| crystal | space group | theory | result |
|---|---|---|---|
| ordered KBr0.75Cl0.25 | Pm-3m, #221 | PET-OMAD-S (machine-learned potential) | Voigt–Reuss–Hill shear modulus 8.32 GPa; Young's modulus E in the Hill approximation 21.24 GPa; highest Gamma-point phonon wavenumber of the calculated cell 129.4 cm-1; ΔE_mix vs. Fm-3m KCl and Fm-3m KBr 6.100 meV atom⁻¹; Hill-averaged Poisson ratio 0.276; longitudinal wave velocity of the polycrystalline aggregate 3.198 km s⁻¹ |
| TiMg2SiO6 | R3, #146 | PET-OMAD-S (machine-learned potential) | Voigt–Reuss–Hill shear modulus 98.27 GPa; Young's modulus E in the Hill approximation 249.6 GPa; highest Gamma-point phonon wavenumber of the calculated cell 717.5 cm-1; ΔE_mix vs. R-3 MgTiO3 and R-3 MgSiO3 28.59 meV atom⁻¹; Hill-averaged Poisson ratio 0.270; longitudinal wave velocity of the polycrystalline aggregate 8.985 km s⁻¹ |
| V3S2 | R32, #155 | PET-OMat-S (machine-learned potential) | Voigt–Reuss–Hill shear modulus 48.82 GPa; Young's modulus E in the Hill approximation 130.8 GPa; C11 170.3 GPa; C12 96.00 GPa; C13 120.0 GPa; C33 252.9 GPa |
| In4P3As | R3m | PET-OMAD-S (machine-learned potential) | Voigt–Reuss–Hill shear modulus 29.85 GPa; Young's modulus E in the Hill approximation 77.21 GPa; C11 109.5 GPa; C12 42.24 GPa; C13 35.17 GPa; C33 116.3 GPa |